Calculated properties

When a Zn atom (bonded to 4 O; 1.87 Å from the defect) at an O vacancy (charge 0; the missing O was bonded to 1 Ga and 2 Zn; nearest metals Ga at 1.4 Å, Zn at 1.8 Å, Zn at 1.9 Å, Ga at 2.9 Å and Ga at 3.0 Å) in amorphous InGaZnO4 (cooled at 3 K/ps) is calculated with HSE06 on r²SCAN geometries (remark: such values missed their lab check; a learned potential made the glass), the quadrupole coupling C_Q of ⁶⁷Zn is -12.5 MHz.